First-principles data

Calculations on Ru diffusion along the coincidence interface of Cu(111) with Ti(0001) (matched at 4:3 surface cells, rotated by 30°, Ti strained by -0.6% and -0.6%) with DFT (PBEsol) (remark: the same calculation in r2SCAN missed its lab check; an idealized interface; metastable, as the host can rebuild around the defect; the defect probably lies lower away from the interface) yield a Ru interstitial(cy) migration barrier along [-101] of 0.15 eV and a Ru interstitial(cy) migration barrier along [1-21] of 0.15 eV.